DFT results

clean β-Ga₂O₃ (010) surface after reconstruction, recoil ejection of Ga from the surface, kick 25° from the outward normal at a random open azimuth to the Ga atom, which has 4 Ga-O bonds to the surface and lies 0.29 Å below the highest atom, 1.37 nm² cell at 0 K, one trajectory after a recoil of 15.52 eV by r2SCAN molecular dynamics → normal translational energy En of Ga at time 9.76 fs 11.09 eV, normal translational energy En of Ga at time 19.12 fs 8.55 eV, normal translational energy En of Ga at time 29.64 fs 6.90 eV, normal translational energy En of Ga at time 41.08 fs 5.92 eV, normal translational energy En of Ga at time 55.33 fs 5.08 eV, normal translational energy En of Ga at time 68.4 fs 4.33 eV